Within transition-state theory on r2SCAN+rVV10, the reaction CH3* + H* → CH4(g) (recombinative desorption) at two bonded surface atoms (Ge-CH3 and Ge-H) on otherwise H-covered Si(110) (1.25 nm² cell) (remark: this method missed its lab check on barriers) is found to have a log10[k(400 °C)/s⁻¹], starting from the first state of the path of -5.3, a log10[k(600 °C)/s⁻¹], starting from the first state of the path of -0.9, a log10[k(800 °C)/s⁻¹], starting from the first state of the path of 1.8 and a log10[k(1000 °C)/s⁻¹], starting from the first state of the path of 3.7.
The reaction AsH3(g) → AsH2* + H* (dissociative adsorption) at facing atoms of two dimer rows (bare Si and bare Si) on bare Si(001)-2×1 surface (2.36 nm² surface cell) was studied in transition-state theory on HSE06-D3(BJ)//r2SCAN+rVV10 (remark: r2SCAN+rVV10 missed its lab check on barriers; a state with two lone dangling bonds may have a lower, spin-polarized form), where its log₁₀ of the first-order rate constant for reaction from the adsorbed state, in s⁻¹, at 400 °C equals 11.6, its log₁₀ of the first-order rate constant for reaction from the adsorbed state, in s⁻¹, at 600 °C equals 11.8, its log₁₀ of the first-order rate constant for reaction from the adsorbed state, in s⁻¹, at 800 °C equals 12.0 and its log₁₀ of the first-order rate constant for reaction from the adsorbed state, in s⁻¹, at 1000 °C equals 12.1.
Within transition-state theory on HSE06-D3(BJ)//r2SCAN+rVV10, the etch step (*O)3Si(CH3) + HF(g) + H2O(g) → (*O)2SiF(CH3) + *OH + H2O(g) (HF breaking the Si-O back bond, with H2O as the proton's relay) on amorphous SiO2 with a surface Si-CH3 density of 4.1 nm⁻² (surface Si with pre-reaction bonds to O of 1.62, 1.64 and 1.67 Å and to C of 1.85 Å, of which the 1.62 Å one breaks, lateral cell area 1.45 nm²) (remark: r2SCAN+rVV10 missed its lab check on barriers; may include the release of crowding strain; one patch of a glass that a learned potential made; one site of one small amorphous model) is found to have a base-10 logarithm of the first-order rate constant in s⁻¹ for reaction of the adsorbed reactant at 25 °C of -5.7, a base-10 logarithm of the first-order rate constant in s⁻¹ for reaction of the adsorbed reactant at 250 °C of 1.3 and a base-10 logarithm of the first-order rate constant in s⁻¹ for reaction of the adsorbed reactant at 600 °C of 5.0.